Computed values

compound  space group  system  method  remark  result
MoSi2  #139  free-standing (110) nanofilm (thickness 1.13 nm), thickness: 5 atomic layers, top-side adsorbate: ordered O at 5.6 atoms/nm², temperature: 300 K, transport direction: [1-10]  PBEsol on rescaled r²SCAN geometries  not checked against measurements  G_ball/W (ΔEF = -0.2 eV) 3.40 G₀/nm; G_ball/W (ΔEF = -0.1 eV) 2.93 G₀/nm; G_ball/W (ΔEF = +0.1 eV) 6.12 G₀/nm; G_ball/W (ΔEF = +0.2 eV) 6.01 G₀/nm
Ir  #225  free-standing (100) nanofilm (thickness 0.77 nm), 4-monolayer film, J ∥ [011], 300 K  DFT (r2SCAN)  not checked against measurements  ballistic electrical conductance per unit transverse length 22.1 G₀/nm; area-specific ballistic conductance G_bal/A 2.22 ×10¹⁵ S/m²; ballistic conductance per unit area relative to bulk 1.11; electrical conductivity normalized to the bulk value for the same constant relaxation time 0.769
TaSi2  P6222  free-standing 0.44 nm thick (0001) film, 2 atomic layers, 300 K, current along [11-20]  PBEsol on rescaled r²SCAN geometries  not checked against measurements  G_ball/W (ΔEF = -0.2 eV) 3.59 G₀/nm; G_ball/W (ΔEF = -0.1 eV) 3.82 G₀/nm; G_ball/W (ΔEF = +0.1 eV) 3.66 G₀/nm; G_ball/W (ΔEF = +0.2 eV) 3.03 G₀/nm
NiSi  Pnma  free-standing 0.84 nm thick (001) film, 12 atomic layers, both faces Si-terminated and cut 0.59 Å above the next Ni layer, with 5.9 N atoms/nm² adsorbed in an ordered layer on the top face, 300 K, current along [100]  PBEsol on rescaled r²SCAN geometries  not checked against measurements  G_ball/W (ΔEF = -0.2 eV) 4.06 G₀/nm; G_ball/W (ΔEF = -0.1 eV) 4.67 G₀/nm; G_ball/W (ΔEF = +0.1 eV) 4.55 G₀/nm; G_ball/W (ΔEF = +0.2 eV) 5.16 G₀/nm
Mo2N  #141  free-standing (001) nanofilm (thickness 0.4 nm), 6 atomic layers, 300 K, current along the more conductive in-plane <100> axis  DFT (r2SCAN)  not checked against measurements  G_ball/W (ΔEF = -0.2 eV) 3.45 G₀/nm; G_ball/W (ΔEF = -0.1 eV) 3.41 G₀/nm; G_ball/W (ΔEF = +0.1 eV) 5.07 G₀/nm; G_ball/W (ΔEF = +0.2 eV) 4.96 G₀/nm
AlIr  #221  free-standing (110) nanofilm (thickness 1.06 nm), thickness: 5 atomic layers, top-side adsorbate: ordered Cl at 7.9 atoms/nm², temperature: 300 K, transport direction: [1-10]  PBEsol on rescaled r²SCAN geometries  not checked against measurements; the adsorbed atoms are so close that they probably repel and overlap  G_ball/W (ΔEF = -0.2 eV) 5.09 G₀/nm; G_ball/W (ΔEF = -0.1 eV) 5.13 G₀/nm; G_ball/W (ΔEF = +0.1 eV) 4.38 G₀/nm; G_ball/W (ΔEF = +0.2 eV) 3.88 G₀/nm
ScAl3  #221  free-standing (111) nanofilm (thickness 1.18 nm), thickness: 5 atomic layers, top-side adsorbate: ordered O at 3.5 atoms/nm², temperature: 300 K, transport direction: [10-1]  DFT (r2SCAN)  not checked against measurements  ballistic electrical conductance per unit transverse length 4.78 G₀/nm; area-specific ballistic conductance G_bal/A 0.314 ×10¹⁵ S/m²; ballistic conductance per unit area relative to bulk 0.549; electrical conductivity normalized to the bulk value for the same constant relaxation time 0.257; ballistic conductance relative to the clean film along the same crystal direction 0.923
Al2Cu  #140  free-standing (110) nanofilm (thickness 0.57 nm), 5 atomic planes, both surfaces truncated at the Al plane 1.35 Å above the next Al plane, ordered array of 4.9 N adatoms per nm² on the upper surface, current in the [001] direction at 300 K  DFT (r2SCAN)  not checked against measurements  ballistic electrical conductance per unit transverse length 4.20 G₀/nm; area-specific ballistic conductance G_bal/A 0.576 ×10¹⁵ S/m²; ballistic conductance per unit area relative to bulk 0.517; electrical conductivity normalized to the bulk value for the same constant relaxation time 0.216; ballistic conductance relative to the clean film along the same crystal direction 0.647
Ag  #225  free-standing (100) nanofilm (thickness 1.85 nm), 9-monolayer film, J ∥ [001], 300 K  DFT (r2SCAN)  not checked against measurements  G_ball/W (ΔEF = -0.2 eV) 19.5 G₀/nm; G_ball/W (ΔEF = -0.1 eV) 19.1 G₀/nm; G_ball/W (ΔEF = +0.1 eV) 19.3 G₀/nm; G_ball/W (ΔEF = +0.2 eV) 20.0 G₀/nm
Cu  #225  free-standing (111) nanofilm (thickness 3.1 nm), thickness: 15 atomic layers, top-side adsorbate: ordered N at 9 atoms/nm², temperature: 300 K, transport direction: [10-1]  RPBE on rescaled r²SCAN geometries  not checked against measurements  G_ball/W (ΔEF = -0.2 eV) 31.1 G₀/nm; G_ball/W (ΔEF = -0.1 eV) 31.8 G₀/nm; G_ball/W (ΔEF = +0.1 eV) 32.2 G₀/nm; G_ball/W (ΔEF = +0.2 eV) 31.0 G₀/nm
TiN  #225  free-standing (110) nanofilm (thickness 1.2 nm), 8-monolayer film, J ∥ [1-10], 300 K  PBEsol on rescaled r²SCAN geometries  not checked against measurements  G_ball/W (ΔEF = -0.2 eV) 12.6 G₀/nm; G_ball/W (ΔEF = -0.1 eV) 12.3 G₀/nm; G_ball/W (ΔEF = +0.1 eV) 11.9 G₀/nm; G_ball/W (ΔEF = +0.2 eV) 12.4 G₀/nm
Mo  Im-3m  free-standing 0.73 nm thick (111) film, 8 atomic layers, 300 K, current along [10-1]  PBEsol on rescaled r²SCAN geometries  not checked against measurements  ballistic electrical conductance per unit transverse length 7.10 G₀/nm; area-specific ballistic conductance G_bal/A 0.761 ×10¹⁵ S/m²; ballistic conductance per unit area relative to bulk 0.617; electrical conductivity normalized to the bulk value for the same constant relaxation time 0.241